DFT results

Calculations on triclinic Cs2Cu3NiF10 [#2] with r2SCAN+U shifted to the HSE06 gap yield a refractive index extrapolated to infinite wavelength of 1.53, a high-frequency dielectric constant ε_∞ of 2.35, a refractive index at a wavelength of 589 nm of 1.55, a Δn(λ → ∞) of 0.059, a refractive-index anisotropy at 589 nm of 0.072 and an Abbe value of 46. With r2SCAN meta-GGA, we obtain for tetragonal K2EuTa2O7 [#139] an E_form of -3.00 eV atom⁻¹. Calculations on triclinic Li4MnNb2WO12 [#1] with r2SCAN+U yield a conduction-band effective mass at 9° from the c axis of 0.63 m₀, an effective electron mass at 16° to the [1−10] direction of 1.6 m₀ and an effective electron mass at 18° to the [110] direction of 1.9 m₀. Calculations on TlCoF4 [C2/c] with r2SCAN+U yield an E_form of -2.14 eV atom⁻¹. Calculations on monoclinic Tl3VBr6 [#14] with r2SCAN+U+rVV10 yield a magnetic moment on the vanadium atom of 1.86 μ_B. With r2SCAN meta-GGA, we obtain for orthorhombic YCu6Au6 [#71] a mean Bader effective charge Q_B of Y of 1.91 e, a mean Bader effective charge Q_B of Cu of 0.20 e and a mean Bader effective charge Q_B of Au of -0.52 e. Calculations on SrPt4Bi12 [Im-3] with r2SCAN+rVV10 yield a volume-normalised absorption cross-section of a small spherical particle in water over 400–700 nm of 15 μm²/μm³ and a volume-normalised absorption cross-section of a small spherical particle in water over 700–1350 nm of 4.3 μm²/μm³. Calculations on orthorhombic K2UOS3 [#71] with HSE06 hybrid DFT yield a theoretical bandgap of 1.68 eV. With r2SCAN+rVV10, we obtain for AuIrTe2 [R-3m] an in-plane (ab) hole effective mass of 1.1 m₀ and a m*_h,∥c of 0.58 m₀. With r2SCAN meta-GGA, we obtain for cubic AuCr2S4 [#227] a bare plasma frequency ω_pl of 2.21 eV, a √⟨v_F²⟩ of 3.04 ×10⁵ m/s, a ρ·λ of 33.8 ×10⁻¹⁶ Ω m² and a transport spin polarization of 23 %. Calculations on Sc3RhZn [Cmcm] with r2SCAN meta-GGA yield an elastic modulus c11 of 141 GPa, an elastic modulus c12 of 63.8 GPa, an elastic modulus c13 of 64.2 GPa, an elastic modulus c22 of 108 GPa, an elastic modulus c23 of 71.2 GPa and an elastic modulus c33 of 142 GPa. Calculations on C18H8Mn2O6 [P21/c] with r2SCAN+rVV10 yield a minimum hydrogen–carbon bond distance d_min of 1.08 Å, a minimum carbon–oxygen bond distance d_min of 1.15 Å, a C–C nearest-neighbor distance of 1.21 Å and a minimum manganese–carbon bond distance d_min of 1.77 Å. With r2SCAN+rVV10 shifted to the HSE06 gap, we obtain for orthorhombic KAuPuSe3 [#63] a theoretical energy difference ΔE (absorption onset minus band gap) of 0.32 eV, an E_onset (direct absorption, α = 10/μm) of 1.29 eV and a η_max of an ideal 0.5 μm thick solar cell (direct transitions only) of 11.9 %. Calculations on monoclinic Sr2Pt2In3Sn [#8] with r2SCAN meta-GGA yield a bulk elastic modulus of 60 GPa. With r2SCAN meta-GGA, we obtain for orthorhombic La2CuTiS5 [#36] an energy above the convex hull of 14 meV per atom, an E_coh of 5.38 eV atom⁻¹ and a theoretical density of 4.91 g/cc. With r2SCAN+rVV10, we obtain for trigonal Cs2PbAs2S6 [#164] a DOS at E_F with SOC of 0.03 per eV per atom. Calculations on monoclinic YSc2Hf3N6 [#12] with r2SCAN meta-GGA yield an elastic modulus c46 of 14.2 GPa. With r2SCAN meta-GGA, we obtain for tetragonal BaPd4BiAs2 [#123] a Bi quadrupolar coupling magnitude of 84.0 MHz, a highest pure quadrupole resonance frequency of bismuth of 14.0 MHz, a V_zz(As) of -2.85 ×10²¹ V/m², an arsenic electric field gradient (EFG) asymmetry parameter of 0.00, an As quadrupolar coupling magnitude of 21.4 MHz and a highest pure quadrupole resonance frequency of arsenic of 10.7 MHz. Calculations on Sr6Zn5 [Immm] with r2SCAN meta-GGA (remark: metallic, and in good metals electrons carry most of the heat) yield a B/G ratio of 1.52, a v_l of 3.36 km s⁻¹, a shear wave velocity of 1.99 km s⁻¹, an average sound velocity of 2.21 km s⁻¹, a T_Debye of 207 K and a theoretical minimum κ_L of 0.41 W/(m·K). Calculations on orthorhombic La3HfSe6 [#58] with r2SCAN+rVV10 yield an E_form of -2.15 eV atom⁻¹. Calculations on tetragonal NaPu2Cl6 [#136] with r2SCAN+rVV10 yield a μ_0M of 0.48 T. Calculations on ZrNb [Pmmn] with r2SCAN meta-GGA yield a volume-normalised absorption cross-section of a small spherical particle in water over 400–700 nm of 14 μm²/μm³ and a volume-normalised absorption cross-section of a small spherical particle in water over 700–1350 nm of 3.7 μm²/μm³. With r2SCAN + spin-orbit coupling, we obtain for orthorhombic CaSi2B2O8 [#62] a r2SCAN band gap with spin-orbit coupling of 6.48 eV. With r2SCAN meta-GGA, we obtain for orthorhombic Zr2Ni3 [#43] a real relative permittivity (n² − k²) at 633 nm of 0.65 and an ε″(633 nm) of 30. With r2SCAN meta-GGA, we obtain for orthorhombic Mg2Ir3Sn [#65] a V_zz(Mg) of -0.30 ×10²¹ V/m², a magnesium electric field gradient (EFG) asymmetry parameter of 0.51, a Mg quadrupolar coupling magnitude of 1.44 MHz, a highest pure quadrupole resonance frequency of magnesium of 0.412 MHz, a V_zz(Sn) of 5.49 ×10²¹ V/m² and a tin electric field gradient (EFG) asymmetry parameter of 0.59. With HSE06 hybrid DFT, we obtain for monoclinic Cs2U2SnTe6 [#12] a theoretical lowest direct bandgap of 1.51 eV. Calculations on rhombohedral Sb8Se3 [#166] with r2SCAN+rVV10 yield a mean Bader effective charge Q_B of Sb of 0.25 e and a mean Bader effective charge Q_B of Se of -0.68 e. Calculations on tetragonal Sc2InSn [#123] with r2SCAN meta-GGA yield a volume-normalised absorption cross-section of a small spherical particle in water over 400–700 nm of 14 μm²/μm³ and a volume-normalised absorption cross-section of a small spherical particle in water over 700–1350 nm of 6.7 μm²/μm³. With r2SCAN+U, we obtain for orthorhombic BaDy2MnO5 [#62] an elastic modulus c11 of 244 GPa, an elastic modulus c12 of 75.4 GPa, an elastic modulus c13 of 97.3 GPa, an elastic modulus c22 of 292 GPa, an elastic modulus c23 of 71.9 GPa and an elastic modulus c33 of 198 GPa. With r2SCAN meta-GGA, we obtain for Pr2InGe2 [P4/mbm] an elastic modulus c11 of 90.4 GPa, an elastic modulus c12 of 43.0 GPa, an elastic modulus c13 of 52.6 GPa, an elastic modulus c33 of 125 GPa, an elastic modulus c44 of 53.5 GPa and an elastic modulus c66 of 35.1 GPa. With r2SCAN meta-GGA, we obtain for cubic Sr2BiAlO6 [#225] a DOS effective mass m_d* of the conduction band of 0.22 m₀, an effective conduction band density of states (300 K) of 2.7e+18 cm^-3, a gap to the next-higher conduction band of 4.93 eV, a hole effective mass m_h* of 1.8 m₀, a hole DOS mass m_dh of 5.1 m₀ and an effective density of states at the valence band edge at room temperature of 2.9e+20 cm^-3. With r2SCAN meta-GGA, we obtain for filled β-Mn-type Mo3Rh2N a bare plasma frequency ω_pl of 2.10 eV, a √⟨v_F²⟩ of 1.56 ×10⁵ m/s and a ρ·λ of 18.9 ×10⁻¹⁶ Ω m².